triclinic La3Mg4Sb5O21(1-10) slab in P1; r2SCAN+U; surface energy γ 1.30 J/m²
CsVSe2 in I-42d, (211) surface; r2SCAN+rVV10; surface energy γ 0.42 J/m²
tetragonal MnSiO4(321) slab in I4_1md; DFT-r2SCAN; surface energy γ 1.54 J/m²
tetragonal NbTc2(103) slab in I4/mmm; DFT-r2SCAN; surface energy γ 2.59 J/m²
tetragonal TaFe4P2(110) slab in P4_2/mnm; DFT-r2SCAN; surface energy γ 1.93 J/m²
ZrTi2Mn3 in R3m, (10-17) surface; DFT-r2SCAN; surface energy γ 1.99 J/m²
As4Te4 in P21/c, (140) surface; r2SCAN+rVV10; surface energy γ 0.22 J/m²
La2CuAlO6 in R-3, (10-14) surface; r2SCAN+U; surface energy γ 1.32 J/m²
BaHgSnTe4 in P4/nbm, (110) surface; r2SCAN+rVV10; surface energy γ 0.43 J/m²
triclinic Be4Ni3Al5O16(-111) slab in P1; DFT-r2SCAN (remark: may be polar); surface energy γ 1.72 J/m²
cubic Cu3AsTe4(221) slab in P-43m; r2SCAN+rVV10; surface energy γ 0.46 J/m²
tetragonal palladium(II) disulfate(310) slab in I4/m; r2SCAN+rVV10; surface energy γ 0.11 J/m²
trigonal MnAs2O6(10-11) slab in P-31m; DFT-r2SCAN; surface energy γ 0.95 J/m²
CaNbO3 in Pnma, (110) surface; DFT-PBEsol; surface energy γ 1.29 J/m²
tetragonal LiCu2NbS4(001) slab in I-4; DFT-r2SCAN; surface energy γ 0.23 J/m²
rhombohedral HfSnSe3(01-12) slab in R-3; r2SCAN+rVV10; surface energy γ 0.40 J/m²